First-principles data

The (100) surface of Sc5AsSe4 [Immm] (7.6 Å film) was studied in HSE06 (remark: doubtful: it includes the strain energy of another functional's geometry), where its γ_surf equals 0.97 J/m².

Within HSE06, the (110) surface plane of tetragonal Ca5PdAg4 [#123] (7.6 Å thick) is found to have a density of states within about 0.2 eV of the Fermi energy of 0.447 states/eV per atom.

Within r2SCAN, tetragonal NbNi2Si2 [#139] is found to have a density of states within about 0.2 eV of the Fermi energy of 0.536 states/eV per atom.

Pt substituting for Ir (site 2 of 2) in TaIr [Pmma] (1 in 12) was studied in SevenNet-0 (machine-learned potential), where its substitution energy E_sub equals -0.08 eV.

The (001) surface of Pt2Au3Ag2 [C2/m] (17.0 Å film) was studied in HSE06, where its calculated E_gap equals 0.00 eV.

Ta4Mn [I4/m] was studied in PBEsol, where its cell volume per atom equals 16.2 Å3/atom.

A neutral Zn vacancy (site 2 of 2) in ZrTiIr2Co2Zn2 [P-4m2] (32-atom cell) was studied in r2SCAN, where its average nearest-neighbor outward relaxation at the defect site equals -0.044 Å and its maximum host-atom displacement equals 0.049 Å.

Within PBEsol, tetragonal Ir2CoZn [#119] is found to have a θD from the mean sound velocity of 382.0 K.

Within optB88-vdW, the (110) surface of Ba3Ca [P4/mmm] (10.1 Å film) (remark: doubtful: it includes the strain energy of another functional's geometry) is found to have a γ_surf of 0.39 J/m².

Within r2SCAN, zirconium-site tantalum (15-fold site) in hexagonal Zr5Ge3 [#193] (with 5% tantalum) is found to have a density of states within about 0.4 eV of the Fermi energy of 0.528 states/eV per atom.

orthorhombic Cu2SiSe3 [#36] was studied in HSE06, where its cell volume per atom equals 21.1 Å3/atom.

The (100) surface plane of tetragonal Zr2TaGe2 [#127] (6.9 Å thick) was studied in r2SCAN+SOC, where its workfunction equals 3.77 eV.

Neutral antisite boron on the manganese sublattice (8-fold site) in hexagonal Mn5BGe3 [#193] (relative to the pure elements, supercell of 36 atoms) was studied in PBEsol, where its formation enthalpy equals 2.16 eV.

A neutral barium-site vacancy (next to 3 Ag) in rhombohedral Ba8AuAg3 [#166] (relative to the pure elements, supercell of 24 atoms) was studied in PBEsol, where its formation enthalpy equals 1.22 eV.

Within HSE06, the (110) surface plane of chalcopyrite ZnSnN2 [#122] (10.0 Å thick) is found to have a calculated E_gap of 1.39 eV.

Within r2SCAN+D4, trigonal ordered ZnS0.625Se0.125Te0.25 [#156] is found to have a calculated widest gap in the density of states around EF of 0.762 eV and a calculated E_gap (HOMO-LUMO) of 0.762 eV.

TiSnTaSe6 [P3m1] was studied in r2SCAN, where its density of states within about 0.4 eV of the Fermi energy equals 0.303 states/eV per atom.

Gold-site platinum (next to 12 Pd) in monoclinic Pd8Au3 [#12] (1 of 9 replaced) was studied in r2SCAN, where its lattice constant a equals 8.867 Å, its lattice parameter b equals 3.950 Å, its unit-cell edge length c equals 10.12 Å, its ⟨d⟩ from the doped site to its 12 NNs equals 2.778 Å and its relative variation of the volume per atom equals -0.454 %.

Hg7STe6 [I-4m2] was studied in r2SCAN, where its calculated E_gap (HOMO-LUMO) equals 0.000 eV.

Pb2CdSTe2 [P-3m1] was studied in MS1 (remark: doubtful: it includes the strain energy of another functional's geometry), where its heat of formation equals -0.36 eV atom⁻¹.

The (110) surface plane of cubic LiNi2Si [#225] (5.8 Å thick) was studied in PBEsol, where its density of states within about 0.2 eV of the Fermi energy equals 0.520 states/eV per atom.

Within r2SCAN, magnesium-site copper (site 2 of 2) in trigonal Mg2SiO4 [#164] (1 of 12 replaced) is found to have a total spin moment ms of the cell of 1 μB and a maximum local spin moment of 0.681 μB.

Within r2SCAN, the (001) surface plane of orthorhombic SrPb2F6 [#71] (12.4 Å thick) is found to have an electron affinity of 1.86 eV.

A 2D sheet of ordered GeS1.5Se0.5 was studied in LDA (remark: doubtful: it includes the strain energy of another functional's geometry), where its heat of formation equals -0.25 eV atom⁻¹.